Calculations on a neutral Au-on-Pd antisite in PdAuO2 (P63/mmc) (32-atom cell) with DFT (PBEsol) yield a density of states N(E) averaged over approximately E$_F$ ± 0.4 eV of 0.583 states/eV per atom.
With r2SCAN meta-GGA, we obtain for ScAgGa (10$\bar{1}$0) (P$\bar{6}$2m, no. 189) (12.8 Å thin film) (remark: doubtful) a density of states N(E) averaged over approximately E$_F$ ± 0.2 eV of 0.567 states/eV per atom.